Computed values

formula; system; theory; remark; Hf 4f binding energy shift with respect to the same atom without the defect [eV]
amorphous HfO2/monolayer WS2 stack; "Hf atom (bonded to 6 O at 2.00 to 2.43 Å and 1 Cl at 2.44 Å; bonded to the added Cl; 2.6 Å into the amorphous HfO2 from the interface) at an O dangling bond (backed by two Hf) with Cl in place of the O (charge 0; 1.0 Å into the amorphous HfO2 from the interface) in a stack"; r²SCAN ΔSCF on HSE06+D3(BJ) geometries; "atoms' shifts narrowly missed their lab check; one small model of the interface; the frozen core made Hf's shifts 21% too large in test molecules"; -0.11